First-principles data

ωB97X-D3(BJ) gives the gas-phase ligand exchange MoO2(acac)2 + SiH(CH3)3 → MoH(O)2(acac) + Si(CH3)3(OC(CH3)(CHC(CH3)(O))) (acac: acetylacetonate) a bond length r(Mo–O) (reactant 1, reacting bond) of 2.00 angstrom, a Mayer bond order in reactant 1 of the Mo–O bond involved in the reaction of 0.95, an atomic charge of Mo in the first reactant from Hirshfeld population analysis of 0.93 e, a length of the silicon–hydrogen bond that reacts in the second reactant of 1.49 angstrom, a second-reactant Mayer bond order for the Si–H bond that undergoes reaction of 0.94 and a Hirshfeld charge on Si in the second reactant of 0.36 e.